Computed values

| Formula | Space group | Case | Theory | Remark | Result |
|---|---|---|---|---|---|
| elemental silicon | Fd3̄m | ordered Be-for-Si substitution (1 per 16 Si sites), neutral Si15Be cell of symmetry F-43m, in shear on (111) along [11-2], other stresses relaxed | DFT (r2SCAN) | - | strain perpendicular to the slip plane at a shear strain of 21% -0.7 %; strain perpendicular to the slip plane at a shear strain of 24.5% -0.8 %; strain perpendicular to the slip plane at a shear strain of 28% -0.8 %; strain perpendicular to the slip plane at a shear strain of 31.5% -0.8 %; strain perpendicular to the slip plane at a shear strain of 35% -1.0 %; strain perpendicular to the slip plane at a shear strain of 38.5% -1.3 % |
| indium monophosphide | F4̄3m | ordered Ga-for-In substitution (1 per 4 In sites), neutral In3GaP4 cell of symmetry P-43m, in shear on (111) along [11-2], other stresses relaxed | DFT (r2SCAN) | - | strain perpendicular to the slip plane at a shear strain of 21% -0.3 %; strain perpendicular to the slip plane at a shear strain of 24.5% -0.5 %; strain perpendicular to the slip plane at a shear strain of 28% -0.7 %; strain perpendicular to the slip plane at a shear strain of 31.5% -1.0 %; strain perpendicular to the slip plane at a shear strain of 35% -1.3 %; strain perpendicular to the slip plane at a shear strain of 38.5% -1.7 % |
| tetragonal tungsten silicide | I4/mmm | C11b structure, under a constant hydrostatic tension of 2 GPa, in shear on (110) along [1-11], other stresses relaxed, stress and strain counted from the hydrostatic state | DFT (r2SCAN) | - | strain perpendicular to the slip plane at a shear strain of 21% 3.1 %; strain perpendicular to the slip plane at a shear strain of 24.5% 4.1 %; strain perpendicular to the slip plane at a shear strain of 28% 5.1 % |
| cubic carbon | Fd3̄m | in shear on (001) along [100], other stresses relaxed | DFT (r2SCAN) | - | strain perpendicular to the slip plane at a shear strain of 1.4% 0.0 %; strain perpendicular to the slip plane at a shear strain of 3.5% 0.1 %; strain perpendicular to the slip plane at a shear strain of 7% 0.4 %; strain perpendicular to the slip plane at a shear strain of 10.5% 0.9 %; strain perpendicular to the slip plane at a shear strain of 14% 1.6 %; strain perpendicular to the slip plane at a shear strain of 17.5% 2.4 % |
| tetragonal moly disilicide | I4/mmm | C11b structure, in shear on (001) along [100], other stresses relaxed | DFT (r2SCAN) | - | strain perpendicular to the slip plane at a shear strain of 21% 2.0 %; strain perpendicular to the slip plane at a shear strain of 23.2% 2.7 %; strain perpendicular to the slip plane at a shear strain of 23.9% 3.0 %; strain perpendicular to the slip plane at a shear strain of 24.5% 3.4 %; strain perpendicular to the slip plane at a shear strain of 25.4% 3.8 %; strain perpendicular to the slip plane at a shear strain of 26.2% 4.6 % |
| cubic calcium difluoride | Fm3̄m | fluorite-type structure, in shear on (111) along [11-2], other stresses relaxed | DFT (r2SCAN) | past the first instability in r2SCAN | strain perpendicular to the slip plane at a shear strain of 17.5% 0.7 %; strain perpendicular to the slip plane at a shear strain of 21% 1.0 %; strain perpendicular to the slip plane at a shear strain of 24.5% 0.9 %; strain perpendicular to the slip plane at a shear strain of 25.4% 0.7 %; strain perpendicular to the slip plane at a shear strain of 26.2% 0.7 %; strain perpendicular to the slip plane at a shear strain of 27.1% 0.6 % |
| cubic elemental tantalum | Im3̄m | in shear on (110) along [001], other stresses relaxed | DFT (r2SCAN) | - | strain perpendicular to the slip plane at a shear strain of 1.4% 0.0 %; strain perpendicular to the slip plane at a shear strain of 3.5% 0.0 %; strain perpendicular to the slip plane at a shear strain of 7% 0.0 %; strain perpendicular to the slip plane at a shear strain of 10.5% 0.1 %; strain perpendicular to the slip plane at a shear strain of 14% 0.9 % |
| cubic ceric oxide | Fm3̄m | fluorite-type structure, in shear on (001) along [110], other stresses relaxed | DFT (r2SCAN) | past the first instability in r2SCAN | strain perpendicular to the slip plane at a shear strain of 24.5% 2.0 %; strain perpendicular to the slip plane at a shear strain of 28% 2.7 %; strain perpendicular to the slip plane at a shear strain of 29.8% 3.0 %; strain perpendicular to the slip plane at a shear strain of 31.5% 3.4 %; strain perpendicular to the slip plane at a shear strain of 35% 4.2 % |